According to PET-OMAD-S (machine-learned potential), Y2PtTe (R3m) has a lowest zone-center optical phonon frequency (negative if imaginary) of 89.38 1/cm.